| Crystal | Symmetry | Case | Functional | Remark | Result |
|---|---|---|---|---|---|
| Ti2N | P-3m1 | neutral N-site vacancy, 27-atom supercell | r2SCAN+rVV10 | - | electronic density of states near the Fermi level (within about 0.4 eV) 0.754 states/eV per atom |
| TaWMo5 | I4mm | neutral W vacancy, 35-atom cell | r2SCAN+SOC | - | electronic density of states near the Fermi level (within about 0.4 eV) 0.562 states/eV per atom |
| HfGaAl | P4/nmm | - | SCAN | - | electronic density of states near the Fermi level (within about 0.4 eV) 0.387 states/eV per atom |
| Ni3Sn4 | R-3m | neutral Sn-site vacancy (10-fold site), 28-atom supercell | r2SCAN+SOC | - | electronic density of states near the Fermi level (within about 0.4 eV) 0.435 states/eV per atom |
| SnPtS3Te | P3m1 | Br on the S site (site 2 of 3), site fraction 1/12 | vdW-DF-C09 | - | electronic density of states near the Fermi level (within about 0.4 eV) 0.434 states/eV per atom |
| Pd2In3 | P-3m1 | Cd on the In site (6-fold site), site fraction 1/18 | r2SCAN+SOC | - | electronic density of states near the Fermi level (within about 0.4 eV) 0.269 states/eV per atom |
| SnMoS2Se2 | P1 | - | HISS | - | electronic density of states near the Fermi level (within about 0.4 eV) 0.198 states/eV per atom |
| Cu3SbSe4 | I-42m | - | WC | - | electronic density of states near the Fermi level (within about 0.4 eV) 0.379 states/eV per atom |
| Y8As3Te4S | R-3m | neutral Te vacancy (site 1 of 2), 32-atom cell | DFT (r2SCAN) | - | electronic density of states near the Fermi level (within about 0.4 eV) 0.391 states/eV per atom |
| Ta5Mo3 | I4mm | vanadium on the Ta site (site 1 of 4), site fraction 1/20 | DFT-PBEsol | - | electronic density of states near the Fermi level (within about 0.4 eV) 0.882 states/eV per atom |
| Co2Hf3Si4 | C2/m | neutral antisite Co on the Si sublattice (3-fold site), 27-atom supercell | hybrid DFT (HSE06) | - | electronic density of states near the Fermi level (within about 0.4 eV) 0.367 states/eV per atom |
| Ta8Ru | I4/mmm | - | BEEF-vdW | - | electronic density of states near the Fermi level (within about 0.4 eV) 0.982 states/eV per atom |
| Ru4Zn23In | Cmmm | - | DFT (r2SCAN) | - | electronic density of states near the Fermi level (within about 0.4 eV) 0.349 states/eV per atom |
| Mg2WPd9 | P4/mmm | neutral antisite Pd on the W sublattice, 48-atom supercell | WC | - | electronic density of states near the Fermi level (within about 0.4 eV) 0.802 states/eV per atom |
| Co6AlGe | P4/mmm | neutral Co-site vacancy (site 2 of 3), 32-atom supercell | SOGGA | - | electronic density of states near the Fermi level (within about 0.4 eV) 1.168 states/eV per atom; spin polarisation near the Fermi level -58.02 %; maximum local spin moment 1.654 μ_B |
| ZrNb2N3 | P-6m2 | neutral N-site vacancy (site 2 of 3), 48-atom supercell | hybrid DFT (HSE06) | - | electronic density of states near the Fermi level (within about 0.4 eV) 0.285 states/eV per atom |
| HfTa5W6 | C2/m | neutral Ta-site vacancy (site 1 of 3), 24-atom supercell | hybrid DFT (HSE06) | - | electronic density of states near the Fermi level (within about 0.4 eV) 0.793 states/eV per atom |
| Sc4Ge3 | I-43d | Si substituting for Ge, 1 in 12 | TM | doubtful: the average over energy may be far from the value at the Fermi level itself, and can even change the other way | electronic density of states near the Fermi level (within about 0.4 eV) 0.507 states/eV per atom |
| Hf3ZrSe7Te | P3m1 | Br on the Se site (site 5 of 7), site fraction 1/21 | revTPSS | - | electronic density of states near the Fermi level (within about 0.4 eV) 0.260 states/eV per atom |
| Pd3PtGe2 | C2/c | Bi substituting for Ge, 1 in 8 | OFR2 | - | electronic density of states near the Fermi level (within about 0.4 eV) 0.292 states/eV per atom |
| Ta2V2Si4As3P | I4mm | - | GAM | - | electronic density of states near the Fermi level (within about 0.4 eV) 0.279 states/eV per atom; excess enthalpy over a mechanical mixture of P4mm TaVSi2As2 and P4mm TaVSi2P2 31.19 meV atom⁻¹ |
| CoGaSn | F-43m | Cu on the Ga site, site fraction 1/8 | DFT (LDA) | - | electronic density of states near the Fermi level (within about 0.4 eV) 0.664 states/eV per atom |
| AuCu | Pm-3m | Zr on the Au site, site fraction 1/16 | hybrid DFT (HSE06) | - | electronic density of states near the Fermi level (within about 0.4 eV) 0.239 states/eV per atom |
| PtCu6Zn | P4/mmm | Sn on the Zn site, site fraction 1/4 | DFT (r2SCAN) | - | electronic density of states near the Fermi level (within about 0.4 eV) 0.284 states/eV per atom |
| NbPtS4 | P-3m1 | - | DFT (r2SCAN) | - | electronic density of states near the Fermi level (within about 0.4 eV) 0.301 states/eV per atom |
| Ba2SrPd4Bi3 | C222 | Pb on the Bi site (5-fold site), site fraction 1/9 | mBEEF | - | electronic density of states near the Fermi level (within about 0.4 eV) 0.460 states/eV per atom |
| Mn2Al5 | R-3m | - | vdW-DF-cx | - | electronic density of states near the Fermi level (within about 0.4 eV) 0.444 states/eV per atom |
| MnAl6 | Cmcm | W on the Mn site, site fraction 1/4 | DFT (r2SCAN) | - | electronic density of states near the Fermi level (within about 0.4 eV) 0.353 states/eV per atom |
| NbAu2 | P6/mmm | Co substituting for Nb, 1 in 9 | hybrid DFT (HSE06) | - | electronic density of states near the Fermi level (within about 0.4 eV) 0.345 states/eV per atom; spin polarisation near the Fermi level -9.44 %; maximum local spin moment 2.147 μ_B |
| AgRh3Ni5 | Fmm2 | - | r2SCAN+rVV10 | - | electronic density of states near the Fermi level (within about 0.4 eV) 1.011 states/eV per atom; spin polarisation near the Fermi level -54.70 %; maximum local spin moment 0.943 μ_B |
| Nb4WC2N3 | P-6m2 | - | DFT-PBEsol | - | electronic density of states near the Fermi level (within about 0.4 eV) 0.335 states/eV per atom |
| CaPd4Sn2 | I4/mcm | - | DFT (r2SCAN) | - | electronic density of states near the Fermi level (within about 0.4 eV) 0.380 states/eV per atom |